clean ruthenium (0001) surface, reaction HfCl4 → HfCl3* + Cl* at a full inhibitor layer of benzotriazole (bound by benzotriazole → C6H5N3*; 1.9 per nm²), surface cell area 1.57 nm²
functional: r2SCAN+rVV10
q$_B$(reacting Ru, TS) from Bader charge analysis: 0.13 e
q$_B$(reacting Hf, TS) from Bader charge analysis: 2.23 e
q$_B$(reacting Cl, TS) from Bader charge analysis: -0.51 e